Simulation summary

With PBEsol on rescaled r2SCAN geometries, we obtain for an isolated 0.21 nm thick (100) slab of tetragonal ditungsten nitride in I4₁/amd (1-atomic-layer slab, [001] transport direction, 300 K) (remark: not checked against measurements) a ballistic conductance per width (Fermi level shifted by -0.2 eV) of 1.64 G₀/nm, a ballistic conductance per width (Fermi level shifted by -0.1 eV) of 1.80 G₀/nm, a ballistic conductance per width (Fermi level shifted by +0.1 eV) of 2.56 G₀/nm and a ballistic conductance per width (Fermi level shifted by +0.2 eV) of 2.26 G₀/nm. With RPBE on rescaled r2SCAN geometries, we obtain for an isolated 1.89 nm thick (001) slab of tetragonal diplatinum silicide in I4/mmm (thickness 13 atomic layers, two Si-terminated surfaces, T = 300 K, I ∥ [010]) (remark: not checked against measurements) a ballistic conductance per width (Fermi level shifted by -0.2 eV) of 10.3 G₀/nm, a ballistic conductance per width (Fermi level shifted by -0.1 eV) of 9.82 G₀/nm, a ballistic conductance per width (Fermi level shifted by +0.1 eV) of 10.0 G₀/nm and a ballistic conductance per width (Fermi level shifted by +0.2 eV) of 9.76 G₀/nm. With r2SCAN, we obtain for an isolated 0.78 nm thick (101) slab of tetragonal ditantalum silicide in I4/mcm (12 atomic planes, Ta termination top and bottom, bulk-truncated d12(Ta–Si) = 0.34 Å, 300 K, I ∥ [11̄1̄]) (remark: not checked against measurements) a ballistic conductance per width (Fermi level shifted by -0.2 eV) of 3.85 G₀/nm, a ballistic conductance per width (Fermi level shifted by -0.1 eV) of 4.03 G₀/nm, a ballistic conductance per width (Fermi level shifted by +0.1 eV) of 3.67 G₀/nm and a ballistic conductance per width (Fermi level shifted by +0.2 eV) of 3.78 G₀/nm. With r2SCAN, we obtain for an isolated 2.2 nm thick (100) slab of cubic tantalum(III) nitride in Fm3̄m (10-atomic-layer film with current flowing along [011] at 300 K) (remark: not checked against measurements) a ballistic conductance per width (Fermi level shifted by -0.2 eV) of 32.2 G₀/nm, a ballistic conductance per width (Fermi level shifted by -0.1 eV) of 32.1 G₀/nm, a ballistic conductance per width (Fermi level shifted by +0.1 eV) of 30.8 G₀/nm and a ballistic conductance per width (Fermi level shifted by +0.2 eV) of 30.3 G₀/nm.